DFT results

cubic BaFeO3 (Pm-3m), K substituting for Ba, 1 in 8 | r2SCAN (remark: doubtful) | near-EF spin polarization 20.53 %
Ti7WO16 (P1) | HSE06 | magnetization M 0.08 Bohr magnetons per atom
orthorhombic PbSbO2I (Cmcm) | BEEF-vdW (remark: doubtful) | hole effective mass (harmonic mean over directions) 1.060 mₑ
Bi2IBr5 (P1) | PET-OMAD-S+D3(BJ) (machine-learned potential) | Hill shear modulus 7.13 GPa | modulus of elasticity (Hill average) 18.33 GPa | highest phonon frequency at q = 0 for the cell used in the calculation 165.5 cm-1 | ΔE_mix vs. R-3 BiBr3 and R-3 BiI3 1.534 meV/atom | ν_VRH 0.284
FeSi2 (Cmce), Pb substituting for Si (site 1 of 2), 1 in 16 | r2SCAN | a 10.03 Å | b-axis lattice constant 7.800 Å | unit-cell edge length c 7.881 Å | mean distance between the dopant and its 9 nearest neighbours 2.589 Å | volume change per atom 5.092 %
HfTa4C5 (I4/m), (100) surface, 10.6 Å film | PBEsol | surface energy σ 2.62 J/m^2
C40 molybdenum disilicide | PBEsol | heat of formation -0.57 eV atom⁻¹ [lab value: MoSi2 (tetragonal, I4/mmm): formation enthalpy -131.9 kJ/mol]
trigonal Sc2Se3 (scandium(III) selenide) (P-3m1), 2D sheet, layer count 2 | SCAN+rVV10 | calculated band gap 1.73 eV [lab value: bulk Sc2Se3 (Fddd): band gap 2.13 eV]
tetragonal TaPt2 (I4/mmm), (001) face, slab thickness = 16.8 Å | PBEsol | vacuum work function 5.43 eV
tetragonal Pd2CuAl3 (P4/mmm), (110) face, slab thickness = 8.6 Å | r2SCAN | vacuum work function 4.75 eV
orthorhombic FeAl6 (Cmcm), point defect Ge(Al) (site 2 of 3), 1 out of 24 | r2SCAN+rVV10+SOC | electronic density of states near the Fermi level (within about 0.4 eV) 0.320 states/eV per atom
orthorhombic Ti2Mo2CN (Imm2), (010) face, slab thickness = 6.3 Å | PBEsol | surface energy σ 2.23 J/m^2
monoclinic Ge3SiC4 (Pm), point defect C(Ge)⁰ (1-fold site), 32 atoms per supercell, pure elements as reference | optB88-vdW (remark: doubtful: it includes the strain energy of another functional's geometry) | E_f 0.61 eV
rhombohedral Ag3Al4 (R-3m), (0001) face, slab thickness = 15.2 Å | EAM (force field) | surface energy σ 0.81 J/m^2
Y2CoZn (P4/mmm), (110) surface, 4.8 Å film | HSE06 | calculated band gap 0.00 eV
tetragonal SrCa2Au3 (P4/mmm), (110) face, slab thickness = 7.7 Å | PBEsol (remark: doubtful) | electronic density of states near the Fermi level (within about 0.2 eV) 0.717 states/eV per atom
tetragonal SnInO4 (I-4m2), point defect Pb(Sn), 1 out of 5 | r2SCAN+D3(BJ) | electronic density of states near the Fermi level (within about 0.4 eV) 1.041 states/eV per atom
Ba2Mg4InGa3 (P-4m2), Cd substituting for Mg (site 2 of 3), 1 in 16 | PBEsol | electronic density of states near the Fermi level (within about 0.4 eV) 0.632 states/eV per atom
Co3Si (Cmcm), (001) surface, 10.9 Å film | HSE06 (remark: doubtful: it includes the strain energy of another functional's geometry) | surface energy σ 0.94 J/m^2
Tl2SnTe5 (Fmmm), Bi substituting for Te (4-fold site), 1 in 20 | HSE06 (remark: doubtful: it includes the strain energy of another functional's geometry) | substitution energy E_sub 0.06 eV
TlInSe (C2/m), (100) surface, 5.4 Å film | r2SCAN | avg. NN distance rNN 3.016 Å | separation of the film's two opposite outermost atomic planes 3.559 Å | minimum distance between any two atoms 2.986 Å
rhombohedral BaGdO2 (R-3m) | PBEsol | a 3.545 Å | unit-cell edge length c 18.52 Å | ρ 8.071 g/cc | avg. NN distance rNN 2.474 Å | minimum distance between any two atoms 2.368 Å
Au3In2Sb (C2/m), neutral Sb-on-Au antisite (site 2 of 2), 36-atom cell | r2SCAN | average outward displacement of the defect's nearest neighbors 0.112 Å | maximum change in position of a host atom 0.205 Å
rhombohedral LiErS2 (R-3m) | PET-OMat-S (machine-learned potential) | V/N 20.0 A^3/atom